DFT results

compound & space group & system & method & remark & result \\
\hline
Ge(100)-p(2×2) (clean, buckled dimers) & - & N atom (in C9H24HfN3; bonded to 2 C and Hf, and to Ge of the surface; one of 2 alike) of the adsorbed product of the step Hf(NEtMe)4 → Hf(NEtMe)3* + NEtMe*, θ = 0.78 nm⁻² & PBEsol ΔSCF on r2SCAN+rVV10 geometries & its lab check passed, but had no case like this; the product may have lower forms & core-level N 1s binding energy (from the vacuum level of the adsorbate-free surface, calibrated to one measured line) 403.71 eV \\
HfNiGe & Pnma & r2SCAN-optimized geometry with lattice parameters b < a < c & LAK & - & ballistic conductance per area (across the (001) plane) 0.0542 ×10¹⁵ S/m²; ballistic conductance per area (across the (100) plane) 0.0401 ×10¹⁵ S/m²; ballistic conductance per area (across the (010) plane) 0.0733 ×10¹⁵ S/m²; ballistic conductance per area (across the (110) plane) 0.0678 ×10¹⁵ S/m²; ballistic conductance per area (across the (101) plane) 0.0512 ×10¹⁵ S/m²; ballistic conductance per area (across the (011) plane) 0.0707 ×10¹⁵ S/m² \\
amorphous Ta2O5 with 4.7 OH per nm² & - & (ethylcyclopentadienyl)(pyrrolyl)ruthenium adsorbed, 1.27 nm² cell & ωB97M-V//r2SCAN+rVV10 & not checked against measurements; one patch of a glass that a learned potential made; the slab has a lower form & molecular adsorption energy (negative if bound) -2.09 eV \\
RhAl (rhodium aluminide) & Pm$\bar{3}$m & niobium on an aluminum site at an antiphase domain boundary lying on (110), 1/2[1$\bar{1}$1] translation, with the structure then moved off ideal parallel to the fault plane & PBEsol on r2SCAN geometries & not checked against measurements & segregation energy (on the site nearest the fault plane, negative if bound) -0.924 eV \\
reaction Ru(acac)2(CO)2(g) → Ru(s) + Hacac(g) + 3 CH2CO(g) + CO(g) & - & Hacac: acetylacetone (enol), acac: acetylacetonate & rev-vdW-DF2 & this method missed its lab check, putting depositions too far uphill & electronic reaction energy 5.22 eV; reaction free energy with each gas at 1 bar (200 °C) 1.59 eV; reaction free energy with each gas at 1 bar (300 °C) 0.92 eV; reaction free energy with each gas at 1 bar (400 °C) 0.26 eV \\
gas-phase reaction HfCpCl3 + SiH(OSiH3)3 → HfHCl3 + Si(OSiH3)3(cyclo[CHCHCHCHCH]) & - & second reactant: a molecular model of a hydride; surface modeled: silica & transition-state theory with Eckart tunneling on r2SCAN-D4//ωB97X-D3(BJ) & not checked against measurements; another of the model's groups binds in the highest saddle, which may lie too low & log10 of the rate constant in cm³ molecule⁻¹ s⁻¹ (100 °C, high-pressure limit) -35.5; log10 of the rate constant in cm³ molecule⁻¹ s⁻¹ (200 °C, high-pressure limit) -31.6; log10 of the rate constant in cm³ molecule⁻¹ s⁻¹ (300 °C, high-pressure limit) -29.0; log10 of the rate constant in cm³ molecule⁻¹ s⁻¹ (400 °C, high-pressure limit) -27.2 \\
amorphous Si$_{42}$C$_{10}$O$_{64}$ cell representing H-free SiOC with 9 at.% C & - & one HCl molecule, bottleneck geometry for a single cell: centre to nearest atom of the empty glass 2.43 Å, ring composition 9 Si and 9 O, shortest guest–glass separation H···O 2.16 Å & transition-state theory on r2SCAN+rVV10 & not checked against measurements; the glass is a bond-switching model; for the intact gas, which may also react with the glass; the top is approximate, as no saddle converged; uncertain by an order of magnitude or more; a real film may be far more permeable & log10 of the permeability in mol/(m s Pa) (that cell's, dilute gas, 200 °C) -22.2; log10 of the permeability in mol/(m s Pa) (that cell's, dilute gas, 400 °C) -20.1; log10 of the permeability in mol/(m s Pa) (that cell's, dilute gas, 900 °C) -17.8 \\
Hf (hafnium metal) & P6$_{3}$/mmc & I1-type BSF on (0001), 2% in-plane biaxial tension (strain) & RPBE on r2SCAN geometries & not checked against measurements & fault energy 181 mJ/m² \\
wurtzite Al$_{0.75}$Sc$_{0.25}$N co-doped with Zn on 4.17% of cation sites and O on 4.17% of anion sites & - & fully relaxed, single Al$_{34}$Sc$_{12}$Zn$_{2}$N$_{46}$O$_{2}$ SQS, single domain & DFT-HSE06 & not checked against measurements & piezoelectric constant e33 2.27 C/m²; piezoelectric constant e31 -0.69 C/m²; piezoelectric constant e15 -0.28 C/m²; piezoelectric constant e31,f of a clamped film -1.88 C/m² \\
Se–Sb pair (neutral atoms, isolated) & - & lowest electronic state obtained, classical binary collision, repulsive part of the potential only, energy in the centre-of-mass frame & scalar-relativistic PBE0 & not checked against measurements & momentum-transfer cross section (at 100 eV) 4.91 Å²; momentum-transfer cross section (at 300 eV) 3.10 Å²; momentum-transfer cross section (at 1000 eV) 1.73 Å²; momentum-transfer cross section (at 3000 eV) 0.903 Å² \\
InGaZnO$_{4}$ (indium gallium zinc oxide) & P2/m & Si–vacancy defect pair (Si$_{Ga}$–V$_{O}$), ordered cation arrangement, at the O site with 1 Ga and 3 In nearest neighbours, mean distance 2.15 Å, net magnetization 1 μB in charge state +2 and 0 μB in charge state +1, metastable structure in charge state +1 & DD-r2SCAN & one charge is never the lowest (negative U); the pair isn't bound at some charges & mass-weighted displacement ΔQ between the charge states (+2/+1) 3.73 amu^½ Å; largest displacement of an atom between the charge states (+2/+1) 0.20 Å \\
Cu at the Σ11 (332)[1$\bar{1}$0] STGB in bcc Mo & - & 1 solute atom per 0.93 nm² & RPBE & the same calculation in r2SCAN missed its lab check & segregation energy from a substitutional site in bulk Mo (negative if bound) (most stable site) -0.89 eV \\
F⁻-mediated splitting of Ge(OH)$_{3}$-OGeH$_{3}$ (GeO$_{2}$ model cluster) at its Ge–O bond under aqueous conditions & - & 1 M etchant, 3 more waters treated explicitly, associative channel & ωB97M-V/SMD//B3LYP-D4 & this method missed its lab check & Gibbs energy of the product complex relative to the separated reactants (25 °C) 23.9 kJ/mol \\
binding of C$_{2}$H$_{2}$N$_{3}$⁻ to [Cu(C$_{2}$H$_{3}$N$_{3}$)(OH)] in water to give [Cu(C$_{2}$H$_{2}$N$_{3}$)$_{2}$]⁻ and H$_{2}$O & - & ligand, in any protonation state: 1,2,4-triazole & DLPNO-CCSD(T)/CBS//B3LYP-D4 plus ωB97M-V/SMD solvation with no outer waters & the same calculation in ωB97M-V/SMD missed its lab check; the method's mean absolute error on like measurements is 9.5 log units & log10 of the binding constant at 25 °C 11.2 \\
acid hydrolysis of the Si-N bond in the silicon oxynitride cluster model Si(OSiH$_{3}$)$_{2}$(NH$_{2}$)-NHSiH$_{3}$ by aqueous H$_{3}$O⁺ & - & 1 M etchant, 3 more waters treated explicitly, associative channel & ωB97M-V/SMD//B3LYP-D4 & this method missed its lab check & electronic energy of the third intermediate relative to the separated reactants (adduct) -114.4 kJ/mol; electronic energy of the fourth transition state relative to the separated reactants (Si-N breaks) -90.0 kJ/mol; electronic energy of the product complex relative to the separated reactants -129.2 kJ/mol \\
gaseous Al(C4H11N)(Me)Cl2 (C4H11N has SMILES CC(C)(C)N) & - & from the crystal with space group P212121, 4 formula units per primitive cell & rev-vdW-DF2 & - & dipole moment 7.03 D; lowest harmonic wavenumber 37 cm-1; mean Al-Cl bond length 2.157 Å; mean Al-C bond length 1.954 Å; mean Al-N bond length 2.033 Å \\
the gas-phase reaction GaMe2(NHtBu) → GaMe2(NH2) + Me2C=CH2 & - & - & ωB97M-V//PBE0-D3(BJ) & not checked against measurements & reaction enthalpy at 298 K 59.3 kJ/mol; Gibbs energy of reaction at 298 K and 1 bar 3 kJ/mol; Gibbs energy of reaction at 500 K and 1 bar -36 kJ/mol; Gibbs energy of reaction at 700 K and 1 bar -75 kJ/mol \\
HCl* → Cl* + H* on N-precovered Rh(111) (6.0 N/nm²) & - & in-plane cell area 1.01 nm² & RPBE//rev-vdW-DF2 & the layer has a lower arrangement that the search missed; the layer rearranges into a lower form than its reference & activation barrier from the adsorbed reactant 0.04 eV \\
ligand-exchange pathway from WCl$_{6}$ + SiH(CH$_{3}$)$_{3}$ to WHCl$_{5}$ + SiCl(CH$_{3}$)$_{3}$ in the gas phase & - & - & PBE0-D3(BJ)//ωB97X-D3(BJ) & not checked against measurements & reaction enthalpy at 298 K -30.8 kJ/mol \\
gas-phase reaction Rh(thd)(C2H4)2 → Rh(C2H4)2 + thd & - & thd: 2,2,6,6-tetramethyl-3,5-heptanedionato & a collision-limit estimate on ωB97M-V//PBE0-D3(BJ) & not checked against measurements & log10 of an upper bound on the high-pressure rate constant in s⁻¹ (200 °C) -17.8; log10 of an upper bound on the high-pressure rate constant in s⁻¹ (300 °C) -10.8; log10 of an upper bound on the high-pressure rate constant in s⁻¹ (400 °C) -5.9 \\
gaseous Mo(MeCp)(CO) & - & name: carbonyl(methylcyclopentadienyl)molybdenum & B2GP-PLYP-D3(BJ)//ωB97X-D3(BJ) & this method's mean absolute error is over its lab check's limit; a ground state's spin is unsure; spin-contaminated & adiabatic ionization energy 6.33 eV \\
amorphous In-Ga-Zn oxide (In:Ga:Zn = 3:1:2) & - & In atom (bonded to 5 O; to 6 O without the defect; 2.46 Å from the defect) at an O vacancy holding one H (charge +1; as H on metal; the missing O was bonded to 3 In and 1 Zn; nearest metals Zn at 1.7 Å, In at 2.2 Å, In at 2.5 Å, In at 2.6 Å and In at 3.4 Å) & DFT-r2SCAN & not checked against measurements; a learned potential made the glass; includes a lasting rearrangement of the glass; without the cell's charged background, about 0.2 eV higher per unit of positive charge; with the core hole its sign may differ & initial-state In 1s binding-energy shift (relative to its element's mean in the defect-free film) 0.03 eV; initial-state In 1s binding-energy shift (relative to the same atom without the defect) 0.29 eV \\
isolated Cu atom adsorbed on W(110) covered by two pseudomorphic Pd overlayers & - & - & r2SCAN+rVV10 & not checked against measurements; the added element's arrangement is assumed & hopping diffusion barrier in the easiest direction 0.499 eV \\
Si (elemental silicon) & - & Co interstitial, N↑ − N↓ equivalent to 2 μB at q = +1 and 1 μB at q = 0 & DD-r2SCAN & the spin is unsure; such values missed their lab check & relaxation energy (charge +1, from the geometry of charge 0) 0.16 eV; Huang Rhys factor (charge +1, from the geometry of charge 0) 8.8; effective phonon energy (charge +1, along the +1/0 configuration coordinate) 19 meV; relaxation energy (charge 0, from the geometry of charge +1) 0.04 eV; Huang Rhys factor (charge 0, from the geometry of charge +1) 2.8; effective phonon energy (charge 0, along the +1/0 configuration coordinate) 15 meV \\